Computed values

formula, symmetry, functional, remark, result
CaSb₂O₆, "P6₃/mcm, hexagonal", r2SCAN meta-GGA, -, density ρ 5.14 g/cm3; E_hull (compound itself excluded from the hull) 18 meV/atom; cohesion energy 4.74 eV per atom
CaLa₄Te₇ (calcium lanthanum telluride), "P-3m1, trigonal", r2SCAN+rVV10, -, ΔHf -1.76 eV per atom
RbLiBeF₄ (rubidium lithium beryllium fluoride), "P3, trigonal", r2SCAN meta-GGA, -, total magnetic moment per atom 0.00 μ_B/atom
CeGdSc₂O₆ (cerium gadolinium scandium oxide), "Pmc2₁, orthorhombic", r2SCAN+U, the magnetic order is undecided, total magnetic moment per atom 0.00 μ_B/atom
Fe₃CrO₆ (iron chromium oxide), "Cmc2₁, orthorhombic", r2SCAN+U, -, volume per atom 10.5 Å^3/atom
Rb2KInF6, Fm-3m, PBE0, -, theoretical Eg (direct) 8.46 eV; density ρ 3.74 g/cm3; E_hull (compound itself excluded from the hull) 17 meV/atom
SrPbTe₂ (strontium lead telluride), "R-3m, rhombohedral", HSE06 hybrid DFT, -, theoretical Eg (direct) 2.13 eV
Gd-Be-Ga compound GdBeGa, "P6₃/mmc, hexagonal", r2SCAN meta-GGA, -, volume per atom 18.9 Å^3/atom